DFT results

| formula | symmetry | method | result |
|---|---|---|---|
| CuSe | Pmmn | r2SCAN+rVV10 | intermediate-to-maximum principal plasma frequency ratio 0.51 |
| Li₂ZnAl₂ | R3̄m, no. 166 | r²SCAN | magnetic moment per atom 0.0 Bohr magnetons per atom |